Computed values

1. cubic titanium(IV) carbide (TiC) (Fm-3m), boron trapped by the carbon vacancy, B next to 6 Ti: DFT (r2SCAN) nearest B–Ti separation 2.21 angstrom, off-centre distance of boron from the closest ideal carbon site (vacated) 0.00 angstrom
2. hexagonal titanium (Ti) (P6_3/mmc), diffusion of interstitial B, at the highest saddle for diffusion within the (001) plane, B next to 6 Ti: DFT (r2SCAN) nearest B–Ti separation 2.11 angstrom, B offset from the nearest ideal Ti position 1.44 angstrom, site-to-site distance d for the B jump 2.94 angstrom